Simulation summary

The (112) face of Fe2BeSi [I4/mmm] was studied in DFT-r2SCAN, where its work function equals 4.8 eV.